DFT results

Formula; Space group; System; Theory; Remark; Electron affinity (EA) [eV]; measured
beryllium nitride Be3N2; P63/mmc; (10-10) surface plane, film thickness 9.8 Å; SCAN+rVV10; -; 2.03; -
O6PoPtSr(11-20); P312; film thickness 10.8 Å; DFT-PBEsol; doubtful: the cell isn't fully relaxed; 5.67; -
tin oxide SnO; Pca21; sheet, 2-layer slab; HISS; -; 2.72; SnO (P4/nmm): electron affinity 3.8 eV (printed film about 4 nm thick, UPS)
mercury zinc telluride Hg3Zn2Te5; I-4m2; (100) surface plane, film thickness 6.7 Å; DFT-PBEsol; -; 3.97; -
barium copper arsenide BaCuAs; P213; (001) surface plane, film thickness 13.2 Å; mTASK; -; 0.76; -
cadmium fluoride CdF2; P42/mnm; (110) surface plane, film thickness 10.8 Å; DFT-r2SCAN; -; 5.10; CdF2 (fluorite, Fm-3m): electron affinity 4 eV (single crystal, photoemission yield)
Ge4Se3Te; P21/m; sheet, layer count 1; HSE12s; -; 3.21; -
Ca6S5; C2/m; (010) surface, 6.0 Å film; SOGGA; -; 2.49; -